Simulation summary

According to mBEEF, MgIn2Ga9 (space group P4/mmm, #123) has a density of states within about 0.4 eV of the Fermi level of 0.357 states/eV per atom. At the HISS level, ZrRh3Zn2 (space group P-3m1, #164) shows a density of states within about 0.4 eV of the Fermi level of 0.269 states/eV per atom. At the AM05 level, a Ta atom occupying an Y lattice site (Ta(Y)) in hexagonal delafossite YCuO2 (with 12.5% tantalum) (remark: doubtful) shows a net spin moment of the cell of 0.192 μB and a largest spin moment on one atom of 0.252 μB. According to rSCAN, Cu2BiSbS2F4 (space group Amm2, #38) (remark: doubtful: it includes the strain energy of another functional's geometry) has an energy of mixing from CuBiSF2 and CuSbSF2 in the Cmcm structure of 7.206 meV/atom. According to r2SCAN, a neutral P vacancy in Y3PO3 (space group P-1) (28-atom cell) has a computed widest gap near the Fermi level of 0.247 eV and a computed gap between filled and empty levels of 0.000 eV. According to MS1, ZrNb2V3Ir2 (space group C2, #5) has a density of states within about 0.4 eV of the Fermi level of 0.750 states/eV per atom. At the r2SCAN level, ZrTiCu (space group Cm, #8) shows a lattice constant a of 4.361 Å, a lattice constant b of 4.350 Å, a lattice constant c of 5.873 Å, a density of 6.505 g/cm³, a mean distance to the nearest neighbour of 2.724 Å and a mean distance from Cu to its 12 nearest neighbours of 2.877 Å. According to HSE06, the Ir3Co (11-20) surface (space group R-3m, #166) (6.7 Å thin film) (remark: doubtful) has a work function of 4.53 eV. According to SOGGA, HfIr2Zn (space group Fm-3m) (remark: doubtful) has a density of states within about 0.4 eV of the Fermi level of 0.160 states/eV per atom. According to PET-OMat-S (machine-learned potential), a Zr atom occupying a Mg lattice site (Zr(Mg)) in chalcopyrite magnesium silicon phosphide (substituted fraction x = 1/10) has a substitution energy of 1.07 eV. According to HSE06, the Fe2Al (0001) surface (space group P-3m1, #164) (5.1 Å thin film) has a computed band gap of 0.00 eV. According to HSE06, the Fe2Ir5Ni2 (1 1 0) surface (space group C2/m, #12) (10.6 Å thin film) (remark: not the ground state) has a density of states within about 0.2 eV of the Fermi level of 0.496 states/eV per atom, a spin polarisation near the Fermi level of -23.75 % and a largest spin moment on one atom of 3.534 μB.